{"compound": "surface decomposition of CH3CHC* to CH2CHC* + H* on the Si termination of NiSi2(111)", "method": "RPBE//rev-vdW-DF2", "activation energy from the adsorbed reactant [eV]": 1.06}
{"compound": "thermal ALD of PtSi on Si-terminated PtSi(011) (axes b < a < c) from Pt(CH3)3Cp, then Si2H6", "system": "doses: 10 Pa for 2 s then 100 Pa for 10 s, with 5 s purges", "method": "a mean-field microkinetic model on rev-vdW-DF2 (worse than guessing on published processes)", "remark": "this model missed its lab check; the model has no sink for the precursor's carbon, so any that stays limits growth; saturation is unsure, as dense layers rebuild the surface; no growth of PtSi, with solid SiC favoured; that may be false, as this functional puts deposition too far uphill", "net areal density of Pt atoms added per cycle at 100 °C [atoms/nm²]": 0.00, "net areal density of Si atoms added per cycle at 100 °C [atoms/nm²]": 0.00}
{"compound": "the reaction RuOF4* → RuOF3* + F* on Ru(0001)", "method": "r2SCAN+rVV10//rev-vdW-DF2", "remark": "this method puts whole depositions too far uphill", "energy of reaction with all species adsorbed separately [eV]": -0.43}
{"compound": "amorphous Al2O3 surface with an OH density of 7.2 nm⁻²", "system": "butylamine adsorbed, 1.11 nm² cell", "method": "r2SCAN+rVV10", "remark": "not checked against measurements; one patch of a glass that a learned potential made; the slab has a lower form", "adsorption energy of the intact molecule, negative when bound [eV]": -1.68}
{"compound": "α-quartz SiO2", "system": "Br incorporated on the O sublattice, net spin 0 μB at charge +1 and 1 μB at charge 0", "method": "HSE06", "remark": "one vibration describes it poorly; from an extrapolated curve; such barriers missed their lab check, and real ones can be far lower", "classical barrier to electron trapping by the defect in charge state +1, from configuration-coordinate curves [eV]": 0.35, "non-radiative electron-capture barrier by Marcus theory, starting from charge state +1 [eV]": 0.13, "Marcus barrier for hole capture in charge state 0 [eV]": 0.24}
{"compound": "Si(NH2)3-NHSi(OH)3 + H2O reaction in aqueous solution (Si–N cleavage, silicon nitride cluster model)", "system": "3 further explicit waters, in pure water, an alternative to the lowest path found, associative path", "method": "LC-ωPBE-D3(BJ)/SMD//B3LYP-D4", "remark": "this method missed its lab check; ωB97M-V's Si-N barriers are far below those from measured etch rates", "Gibbs energy of activation at 25 °C taken as the largest increase from the reactants or any preceding minimum [kJ mol⁻¹]": 61.7}
{"compound": "Ta2Se3", "space_group": "P2_1/m", "system": "r2SCAN structure, axes b < a < c", "method": "r2SCAN with spin–orbit coupling + Boltzmann transport with a constant mean free path", "remark": "not checked against measurements", "transverse orbital magnetoresistance ratio averaged over three axes for field times mean free path of 100 T nm [%]": 2.6, "transverse orbital magnetoresistance ratio averaged over three axes for field times mean free path of 1000 T nm [%]": 89, "orbital magnetoresistance with field parallel to current (average of three axes, B times mean free path = 100 T nm) [%]": 1.4, "orbital magnetoresistance with field parallel to current (average of three axes, B times mean free path = 1000 T nm) [%]": 35}
{"compound": "gaseous IrBr2", "method": "PBE0-D3(BJ)", "remark": "spin-orbit coupling is treated only roughly", "quartet → BS doublet spin-state energy ΔE [kJ mol⁻¹]": 51.3}
{"compound": "bare (110) face of tungsten", "system": "reaction [C5H7O2]* + Mo(NMe2)4 → NMe2* + [C5H7O2]Mo(NMe2)3* (Mo(NMe2)4 = tetrakis(dimethylamido)molybdenum) at a full inhibitor layer of acetylacetone (enol) (bound by Hacac → C5H7O2* + ½ H2; 2.7 per nm²), 1.48 nm² cell, gas at 10 Pa", "method": "transition-state theory on rev-vdW-DF2//r2SCAN+rVV10", "remark": "not checked against measurements; from a constrained structure, not a true saddle; with estimated vibrations", "log k (base 10, k in s⁻¹) for the surface reaction from the adsorbed state at 250 °C": -34.0}
{"compound": "conversion of [Sn(OH)4(H2O)2] to [Sn(H2PO4)(OH)3(H2O)2] in water with uptake of H3PO4 and release of H2O", "system": "ligand, in any protonation state: phosphate", "method": "PBE0-D3(BJ)/SMD//B3LYP-D4 with 12 explicit outer waters", "remark": "not checked against measurements, and ωB97M-V/SMD's mean absolute error on binding constants is 1.8 log units", "log_10 K (25 °C)": 2.3}
{"compound": "process e⁻ + TeO(OH) → TeO + OH⁻ (dissociative attachment, gas phase)", "method": "ωB97M-V//ωB97X-D3(BJ)", "remark": "not checked against measurements", "thermodynamic threshold energy at 0 K [eV]": 1.03}
{"compound": "gas-phase dissociative ionization e⁻ + GaBr3(py) → GaBr2(py) + Br⁺ + 2 e⁻", "system": "py: pyridine", "method": "B2GP-PLYP-D3(BJ)//ωB97X-D3(BJ)", "remark": "not checked against measurements", "thermodynamic threshold energy at 0 K [eV]": 15.56}
{"compound": "decomposition of chemisorbed or physisorbed CH3NHCCH to surface-bound CH3NCCH and H on Al/Co-terminated CoAl(110)", "method": "harmonic transition-state theory on optB88-vdW//rev-vdW-DF2", "remark": "the same calculation in rev-vdW-DF2 missed its lab check on barriers", "log10 k_fwd (s⁻¹) at 200 °C": 5.6, "log10 k_fwd (s⁻¹) at 300 °C": 6.9, "log10 k_fwd (s⁻¹) at 400 °C": 7.8, "log10 of the backward rate constant in site⁻¹ s⁻¹ at 300 °C and unit coverages": 5.3, "log10 γ at 300 °C, γ = reaction probability per gas-surface collision": 0.0}
{"compound": "polar-oriented GaN with SiO2 overlayers", "system": "Si atom (bonded to 4 O at 1.61 to 1.64 Å; 6.1 Å into the amorphous SiO2 from the interface at the N face (000-1) of GaN) (the lower in binding energy of 2 such) in a stack", "method": "PBEsol ΔSCF on HSE06 geometries", "remark": "atoms' shifts narrowly missed their lab check; one small model of the interface; the frozen core made Si's shifts 12% too large in test molecules", "Si 2p core-level shift with respect to the mean binding energy in the a-SiO2 interior [eV]": 0.04, "initial-state contribution to the Si 2p core-level shift relative to the mean line inside the amorphous SiO2 [eV]": 0.04, "final-state screening component of the Si 2p XPS shift from the mean line in the bulk-like region of the amorphous SiO2 [eV]": 0.00}
{"compound": "cyclic adsorbate cyclo[CH(O)CHCH2CHCHCH] on a Rh(211) slab", "method": "optB88-vdW//rev-vdW-DF2", "remark": "the same calculation in rev-vdW-DF2 missed its lab check", "formation energy relative to H2O(g), CH4(g) and H2(g) [eV]": 5.09}
{"compound": "amorphous InGaZnO_x (In/Ga/Zn molar ratio 1/3/6)", "system": "Zn atom (bonded to 3 O and 1 H; to 4 O without the defect; 1.93 Å from the defect) at an O vacancy holding one H (charge -1; as H on metal; the missing O was bonded to 2 In, 1 Ga and 1 Zn; nearest metals In at 2.0 Å, Zn at 2.0 Å, Ga at 2.5 Å, In at 2.6 Å and Zn at 3.1 Å)", "method": "r2SCAN", "remark": "not checked against measurements; a learned potential made the glass; the structure isn't a minimum in HSE06; metals trap two of the electrons, and in HSE06 such forms are almost never as stable as charge +1; includes a lasting rearrangement of the glass; without the cell's charged background, about 0.2 eV higher per unit of positive charge; with the core hole its sign may differ", "initial-state Zn 1s core-level binding energy shift relative to the Zn average in the defect-free film [eV]": 0.28, "defect-induced initial-state shift in the Zn 1s binding energy of the same atom [eV]": 0.59}
{"compound": "gas-phase dissociative ionization e⁻ + nBuSH → CH3CH2CH2CH2S + H⁺ + 2 e⁻", "system": "parent molecule: 1-butanethiol", "method": "PBE0-D3(BJ)//ωB97X-D3(BJ)", "remark": "not checked against measurements", "thermodynamic threshold energy at 0 K [eV]": 17.18}
{"compound": "hafnon (HfSiO4)", "system": "H–Al defect pair (H_i–Al_Si), charge 0, C1 symmetry, atom: the defect's H, with 1 O and 1 Hf as neighbours", "method": "r2SCAN", "highest local vibrational mode (LVM) frequency with only this atom allowed to move [1/cm]": 3286, "single-atom vibrational frequency along the axis of intermediate stiffness with all other atoms frozen [1/cm]": 1135, "ν̃_E (softest axis, all other atoms fixed) [1/cm]": 731}
{"compound": "gaseous SeOBr2", "system": "name: dibromooxoselenium", "method": "ωB97X-D3(BJ)", "Se–O interatomic distance [Å]": 1.593, "centre-to-ligand Se–Br distance [Å]": 2.342, "bond angle ∠(Br–Se–Br) [°]": 97, "Br-Se-O bond angle [°]": 106}
{"compound": "2H-WS2 (P63/mmc) with P on 6.25% of the S sites (2.3×10²¹ cm⁻³)", "system": "bulk layered crystal, periodic array of neutral dopants, at the undoped r2SCAN+rVV10 lattice, no spin-orbit coupling", "method": "HSE06 on r2SCAN+rVV10 geometries", "remark": "not checked against measurements", "number of valence-band holes per acceptor": 1, "calculated Eg (undoped host) [eV]": 1.576}
{"compound": "Si(100)-(2×1), with one H on each dimer atom", "system": "reaction Si-H* + Hf(MeCp)2Me(OMe) → Si-Hf(MeCp)2(OMe)* + CH4 (Hf(MeCp)2Me(OMe) = methoxo(methyl)bis(methylcyclopentadienyl)hafnium), 1.18 nm² cell, gas at 10 Pa", "method": "transition-state theory on optB88-vdW//r2SCAN+rVV10", "remark": "r2SCAN+rVV10 missed its lab check on sticking probabilities; with estimated vibrations", "log₁₀ of the net reaction rate per surface site (s⁻¹) at 150 °C, side reactions ignored": -8.6, "log₁₀ of the net reaction rate per surface site (s⁻¹) at 250 °C, side reactions ignored": -7.3, "log₁₀ of the net reaction rate per surface site (s⁻¹) at 350 °C, side reactions ignored": -6.3, "log₁₀ of the net reaction rate per surface site (s⁻¹) at 450 °C, side reactions ignored": -5.7}
{"compound": "non-crystalline In-Zn oxide of metal composition In:Zn = 1:2", "system": "O atom (bonded to 1 In and 3 Zn; 2.74 Å from the defect) at an O vacancy (charge +2; the missing O was bonded to 2 In and 2 Zn; nearest metals In at 2.2 Å, Zn at 2.3 Å, Zn at 2.4 Å, In at 2.6 Å and Zn at 3.4 Å)", "method": "r2SCAN", "remark": "such values missed their lab check; a learned potential made the glass; includes a lasting rearrangement of the glass", "¹⁷O quadrupole coupling C_Q (eQV_zz/h) [MHz]": -2.79, "quadrupolar asymmetry": 0.80}
{"compound": "AlB2-type HfB2", "system": "r2SCAN structure", "method": "r2SCAN + Boltzmann transport with a constant mean free path", "remark": "not checked against measurements", "transverse orbital magnetoresistance ratio averaged over three axes for field times mean free path of 100 T nm [%]": 1.8, "transverse orbital magnetoresistance ratio averaged over three axes for field times mean free path of 1000 T nm [%]": 74, "orbital magnetoresistance with field parallel to current (average of three axes, B times mean free path = 100 T nm) [%]": 1.5, "orbital magnetoresistance with field parallel to current (average of three axes, B times mean free path = 1000 T nm) [%]": 43}
{"compound": "GaN", "system": "Ru interstitial, charge +2, atom: Ru with 6 N at 2.21 to 2.25 Å and 6 Ga at 2.30 to 2.73 Å, part of the defect", "method": "HSE06 ΔSCF on r2SCAN geometries", "remark": "such values missed their lab check, which had only other elements", "Ru 3d core-level binding energy shift relative to substitutional Ru on the Ga site in charge state +1 [eV]": -0.84}
{"compound": "a free-standing (001) film of 2 cation layers cut from antipolar orthorhombic (Pbca) HfO2", "system": "indexed on a 10.0 × 5.2 × 5.0 Å cell, bare", "method": "r2SCAN+rVV10", "remark": "not checked against measurements", "energy of the parent bulk crystal relative to the bulk monoclinic (P21/c) phase [meV per cation]": 24.0}
{"compound": "pair of neutral Be and P atoms in vacuum", "system": "lowest electronic state found, head-on collision, by centre-of-mass energy", "method": "scalar-relativistic ωB97M-V", "remark": "not checked against measurements", "minimum internuclear distance at a collision energy of 1 eV [Å]": 1.505, "minimum internuclear distance at a collision energy of 3 eV [Å]": 1.403, "minimum internuclear distance at a collision energy of 10 eV [Å]": 1.189, "minimum internuclear distance at a collision energy of 30 eV [Å]": 0.919, "minimum internuclear distance at a collision energy of 100 eV [Å]": 0.627, "minimum internuclear distance at a collision energy of 300 eV [Å]": 0.4289}
{"compound": "amorphous In2O3", "system": "O atom (bonded to 4 In at 2.08 to 2.36 Å), defect-free, quenched sample 2", "method": "LAK on r2SCAN geometries", "remark": "such values missed their lab check; a learned potential made the glass", "¹⁷O quadrupole coupling C_Q (eQV_zz/h) [MHz]": 2.31}
{"compound": "Ir(111), with a quarter layer of O in fcc hollows (2×2), after adsorbing 3.9 Cl per nm²", "system": "1.02 nm² cell", "method": "r2SCAN+rVV10", "total number of ruptured back bonds in the cell": 0.0}
{"compound": "Cu(100) with 1.0×10¹⁴ cm⁻² H adsorbed on the terrace", "system": "etch step *Cu + *H → CuH(g) (the Cu is an adatom, and takes H from the terrace), 1.01 nm² cell", "method": "rev-vdW-DF2//r2SCAN+rVV10", "remark": "not checked against measurements; a higher saddle may lie on the way", "activation energy Ea [eV]": 0.22, "reverse activation barrier relative to the adsorbed products [eV]": 0.07, "overall barrier including desorption (largest rise from any state to a later one) [eV]": 2.58}
{"compound": "Ta(NH2)Cl2(ads) → Ta(NH2)Cl(ads) + Cl(ads) on ε-TaN(10-11) (N termination)", "method": "rev-vdW-DF2", "TS Ta···Cl distance (bond cleavage) [Å]": 3.04, "modulus of the imaginary harmonic frequency of the transition structure on a rigid slab [1/cm]": 79, "net Bader charge on the adsorbate in the activated complex [e]": 0.00, "ΔZPE‡ (forward) [eV]": -0.01}
{"compound": "aqueous half-reaction [RuO2(OH)(H2O)2]⁺ + H2O + 2 H⁺ + 2 e⁻ ⇌ [Ru(OH)3(H2O)3]⁺", "method": "ωB97M-V/SMD//B3LYP-D4 with no outer waters", "remark": "this method missed its lab check; the method's mean absolute error on like measurements is 0.49 V; a closed shell was kept, though an open one is lower", "standard half-cell reduction potential versus SHE [V]": 1.45}
{"compound": "ZnGaInO4", "space_group": "P2/m", "system": "Ga self-interstitial, with its cations ordered, net spin 1 μB at charge +2 and 0 μB at charge +1, in a metastable form at charge +1", "method": "r2SCAN", "remark": "one charge is never the lowest (negative U); the same atoms are lower as another defect; such barriers missed their lab check, and real ones can be far lower", "classical barrier to electron trapping by the defect in charge state +2, from configuration-coordinate curves [eV]": 0.10, "height of the crossing point above the initial-state minimum in the configuration coordinate diagram, hole capture at q = +1 [eV]": 0.32}